At the LDA level, the (11-20) surface plane of CuPt-ordered GaP0.5As0.5 (space group R3m) (5.9 Å thin film) shows an electron affinity of 5.1 eV. At the PBE0@PBE level, the (11-20) surface of MgZnO2 (space group R3m) (9.8 Å film) shows an electron affinity of 3.1 eV. According to PBE+D3(BJ), a two-dimensional structure of monoclinic Pt3S2Se4 (space group C2/m) (2-layer stack) has an electron affinity of 4.6 eV. At the HSE06@PBE level, the (110) surface plane of rutile germanium dioxide (15.9 Å thin film) shows an electron affinity of 6.3 eV. At the PBEsol level, the (11-20) surface plane of rhombohedral Bi2AgCoY2 (space group R3m) (9.3 Å thin film) shows an electron affinity of 3.6 eV. At the PBE level, the (11-20) surface of Zn2SSe (space group P3m1) (7.9 Å film) shows an electron affinity of 3.7 eV. At the HSE06@PBE level, the (010) surface of Ta2O5 (space group Cmmm) (13.0 Å film) shows an electron affinity of 4.0 eV. In experiments on Ta2O5 (phase not stated), the electron affinity is 3.3 eV. At the RPBE level, the (110) surface plane of diamond-cubic germanium (space group Fd-3m) (slab thickness 10.1 Å, H-passivated) shows an electron affinity of 3.8 eV. According to r²SCAN+D3(BJ), a sheet of InGaSe2 (space group P-3m1) (4 layers) has an electron affinity of 4.3 eV. At the revTPSS level, the (001) surface plane of rutile tin dioxide (4.8 Å thin film) shows an electron affinity of 5.5 eV. When SnO2 (rutile, P42/mnm) is measured, the electron affinity is 4.5 eV (approximate, from conduction band minimum versus vacuum). According to PBEsol, a two-dimensional structure of ordered BiBr0.5Cl2.5 (remark: doubtful) has an electron affinity of 4.3 eV. According to HSE06@PBE, the (11-20) surface plane of trigonal lithium niobate (5.1 Å thin film) has an electron affinity of 2.0 eV. As measured, LiNbO3 (R3c) has an electron affinity of 1.5 eV. According to PBEsol, the (100) surface plane of tetragonal ZnBaAsF (space group P4/nmm) (6.3 Å thin film) has an electron affinity of 2.9 eV. According to PBEsol+D3, the (111) surface plane of antifluorite lithium selenide (13.7 Å thin film) has an electron affinity of 1.0 eV. At the PBE level, the (100) surface plane of tetragonal BiMgK (space group P4/nmm) (4.9 Å thin film) shows an electron affinity of 2.3 eV. At the PBE+D3 level, a (001) thin film of silica (approx. thickness 7 Å, S instead of the outermost O) shows an electron affinity of 4.2 eV. At the PBE+D3(BJ) level, a two-dimensional structure of monoclinic Bi2Sb4Se3Te6 (space group C2/m) (layer count 1) shows an electron affinity of 4.3 eV. At the r²SCAN+D3(BJ) level, the (001) surface of rock-salt KCl (space group Fm-3m) (18.7 Å film) shows an electron affinity of 0.7 eV. Experiment gives KCl (Fm-3m) an electron affinity of 0.4 eV. At the r²SCAN level, a two-dimensional structure of orthorhombic ordered SnS0.5Se0.5 (space group Pmc21) (3-layer stack) (remark: doubtful) shows an electron affinity of 3.6 eV. At the HSE06@PBE level, the (010) surface plane of orthorhombic AlGa2PAs2 (space group Imm2) (4.0 Å thin film) shows an electron affinity of 3.3 eV. At the HSE06@PBE level, the (100) surface plane of orthorhombic Al2InP3 (space group Cmc21) (17.9 Å thin film) shows an electron affinity of 3.7 eV. According to optB86b-vdW, a sheet of Bi3Sb3Se4Te5 (remark: doubtful) has an electron affinity of 4.5 eV. According to PBEsol, the (110) surface plane of monoclinic ordered Hf0.5Ti0.5O2 (space group C2/m) (7.2 Å thin film) has an electron affinity of 3.9 eV. According to r²SCAN, the (010) surface of SnGeTe2 (space group Cm) (8.6 Å film) has an electron affinity of 4.0 eV.